rev-vdW-DF2 gives surface-bound CHC(CH)N on silicon-terminated CoSi2(111) (remark: this method missed its lab check) a formation energy (against CH4(g), NH3(g) and H2(g)) of 4.37 eV.
rev-vdW-DF2//r2SCAN+rVV10 gives the etch step (*Ge)2(*GeF)SiF + HF(g) → (*Ge)(*GeF)SiF2 + *GeH (HF breaking the Si-Ge back bond; Ge in place of three of the site's Si neighbours) on fluorine-passivated Si(100)-2×1 surface with one fluorine atom on each dimer atom (A_cell = 1.18 nm²) (remark: r2SCAN+rVV10 missed its lab check on barriers) an activation barrier (from the adsorbed state) of 1.37 eV, a transition-state energy (relative to the separated reactants) of 1.03 eV and a reverse barrier of 1.60 eV.
rev-vdW-DF2 predicts that Ni/Si-terminated NiSi(111) with one Ni atom 0.5 Å below the surface replaced by Cu (shortest axis b, longest axis c) has a height of Cu above the clean surface's top atoms of -0.44 Å, a displacement of Cu from the lattice site of 0.10 Å, a distance from Cu to the nearest Si of 2.37 Å, a distance from Cu to the nearest Ni of 2.58 Å, a Bader charge of Cu of -0.15 e and a largest displacement of a host atom of 0.22 Å.
PBEsol + Boltzmann transport with a constant mean free path gives Ru2Y5 (C2/c) (r2SCAN-optimized geometry with lattice parameters b < c < a) (remark: the same calculation in r2SCAN missed its lab check) an apparent carrier density from the size of the mean Hall coefficient at 295 K of 0.981 ×10²² cm⁻³ and a Hall mobility at 295 K per nm of mean free path of 2.00 cm²/(V s).
r2SCAN+rVV10 predicts that a freestanding GaN thin film with (0001) orientation and 4 cation layers derived from the wurtzite structure (P63mc) (2×2 surface unit cell, area 35 Å², 3 F⁻ added to the positively charged face and an equal number of H⁺ to the negatively charged face) (remark: not checked against measurements; rough, as the bare film leaves this phase) has an energy change from the bare film (per pair of charges put on the faces, taking up HF, negative if favorable) of -3.553 eV.
r2SCAN + Landauer transport predicts that the Σ55 (9-52)[11-2] symmetric tilt grain boundary in bcc Mo (remark: this method missed its lab check) has a specific resistance of 0.995 fΩ m², a mean electron reflection probability of 54.5 % and a Landauer conductance per area of 0.5478 ×10¹⁵ S/m².
HSE06-D3//r2SCAN+rVV10 gives SiHMe(OEt)2 adsorbed on hydroxylated α-Al2O3(0001), with 15.3 bridging OH per nm² (molecularly adsorbed at 0.73 per nm²) (remark: not checked against measurements) an adsorption energy (negative if bound) of -1.17 eV.
harmonic transition-state theory on r2SCAN+rVV10//rev-vdW-DF2 gives the splitting of surface-bound Si2H6 into 2 surface-bound SiH3 fragments on silicon-terminated NbSi2(10-12) (remark: the same calculation in rev-vdW-DF2 missed its lab check on barriers; it probably has a faster way to split; the saddle is mainly another motion than the bond's breaking) a log10 of the forward rate constant in s⁻¹ (200 °C) of 10.1, a log10 of the forward rate constant in s⁻¹ (300 °C) of 10.5, a log10 of the forward rate constant in s⁻¹ (400 °C) of 10.8, a log10 of the backward rate constant in s⁻¹ (300 °C, per site at unit coverages) of 2.2 and a log10 of the reaction probability per collision from the gas (300 °C) of 0.0.
RPBE//rev-vdW-DF2 gives the reaction Al(CH3)2(Cp)* → Al(CH3)(Cp)* + CH3* on Al/Ni-terminated NiAl(110) (remark: the reactant is unbound in this method, so this means little) an activation barrier from the adsorbed reactant of 0.04 eV.
r2SCAN+rVV10 predicts that a short-circuited Pt(001)/PbTiO3(001)/Pt(001) capacitor with a tetragonal P4mm film (16 cation planes thick, ending in TiO2 below and PbO above, fcc Pt strained to fit the film, abrupt single-domain model, polarized toward the top interface) (remark: not checked against measurements) has an out-of-plane electric field in the film (negative if it opposes the polarization) of -0.2 MV/cm.
LAK predicts that silver antimony telluride (R-3m) (relaxed using the r2SCAN functional) (remark: without dispersion, so weakly bound layers or chains may lie too far apart; the lattice has imaginary phonons at 295 K in one or more functionals) has a product ρλ of resistivity and mean free path (constant mean free path, along a) of 45.5 ×10⁻¹⁶ Ω m², a product ρλ of resistivity and mean free path (constant mean free path, along c) of 47.6 ×10⁻¹⁶ Ω m² and a product ρλ of resistivity and mean free path (constant mean free path, from the conductivity's mean over directions) of 46.2 ×10⁻¹⁶ Ω m².
PBEsol on rescaled r2SCAN geometries (VASP) gives Nb on Ru's site at the intrinsic stacking fault on (111) in Ru (Fm-3m) (relative to its site in the bulk) (remark: not checked against measurements) a site energy (1.1 Å from the fault's middle, in hexagonal stacking) of 0.171 eV, a site energy (3.2 Å from the fault's middle, in cubic stacking) of 0.029 eV and a site energy (5.4 Å from the fault's middle, in cubic stacking) of -0.046 eV.